Computed values

Q: What does r2SCAN ΔSCF on r2SCAN+rVV10 geometries give for a surface Ru atom (bonded to H and 9 Ru, and to S of the adsorbate; 0.1 Å above the adsorbate-free surface's top heavy atom; one of 2 alike) beside reacted H2S (split into S (on Ru) and 2 × H (on Ru)) on bare Ru(0001) (coverage 0.99 per nm²) (remark: other products may be lower)?
A: The Ru 3d5/2 core-level binding energy (CLBE, Fermi-level reference, aligned to one measured peak) is 279.79 eV, the ΔEB(Ru 3d5/2) relative to the substrate line is -0.20 eV, the Ru 3d5/2 XPS shift due to initial-state effects, measured from the substrate's own peak is -0.17 eV and the Ru 3d5/2 final-state shift vs. the substrate line is -0.03 eV.

Task: estimate the r2SCAN ΔSCF on r2SCAN+rVV10 geometries result for a surface Ru atom (bonded to 6 Al and 4 Ru, and to Cl and Mo of the adsorbate; 0.2 Å above the adsorbate-free surface's top heavy atom) beside reacted MoOCl4 (split into Cl3MoO (on Al and Ru) and Cl (on Al and Ru)) on bare RuAl(110) surface (surface concentration Γ = 1.00 nm⁻²) (remark: its lab check passed, but had no case like this; its calibration, in a metal, may not carry over; other products may be lower).
Answer: Ru 3d5/2 core-level binding energy (CLBE, Fermi-level reference, aligned to one measured peak) 278.89 eV